At the r2SCAN+rVV10 level, a vacuum-separated Hf0.5Zr0.5O2 (011) slab containing 8 cation planes and constructed from the non-centrosymmetric orthorhombic structure (space group Pca2_1) (spontaneous polarization along c, Hf/Zr/Hf/Zr plane sequence, top and bottom surfaces each with 1 HCl added per 37 Å²) (remark: not checked against measurements; it may have no barrier to the lower form; only metastable) shows an effective coordination number in cation layer 7 (counted from the polarization's positive face) of 6.3 and an effective coordination number in cation layer 8 (counted from the polarization's positive face) of 5.8.

According to r2SCAN+rVV10, a free-standing (001) film of 12 cation layers cut from polar orthorhombic (Pca21) ZrO2 (polar axis c, with 2 H2O taken up on each face and 1 × (H⁺ taken off on the positive face and H⁺ added on the negative face) per 27 Å² cell) (remark: not checked against measurements) has an effective coordination number in cation layer 7 (counted from the polarization's positive face) of 6.8, an effective coordination number in cation layer 8 (counted from the polarization's positive face) of 6.8, an effective coordination number in cation layer 9 (counted from the polarization's positive face) of 6.8, an effective coordination number in cation layer 10 (counted from the polarization's positive face) of 6.8, an effective coordination number in cation layer 11 (counted from the polarization's positive face) of 6.7 and an effective coordination number in cation layer 12 (counted from the polarization's positive face) of 6.7.

According to r2SCAN+rVV10, a vacuum-separated HfO2 (011) slab containing 8 cation planes and constructed from the non-centrosymmetric orthorhombic structure (space group Pca2_1) (polar axis along c, each face with 1 × (2 N substituted for 3 O) per 37 Å² surface cell) (remark: not checked against measurements) has an effective coordination number in cation layer 7 (counted from the polarization's positive face) of 6.3 and an effective coordination number in cation layer 8 (counted from the polarization's positive face) of 4.8.